{"formula": "amorphous InGaZnO4 of low density (4.75 g/cm³)", "case": "O atom (bonded to 1 In, 1 Ga and 2 Zn; 2.68 Å from the defect) at interstitial H (charge -1; as a hydroxyl; nearest metals In at 2.5 Å, Zn at 2.5 Å, In at 2.8 Å, Ga at 2.9 Å and In at 3.0 Å)", "xc": "HSE06 on r2SCAN geometries", "remark": "such values missed their lab check; a learned potential made the glass; metals trap two of the electrons, and in HSE06 such forms are almost never as stable as charge +1", "quadrupole coupling C_Q of ¹⁷O [MHz]": 3.36}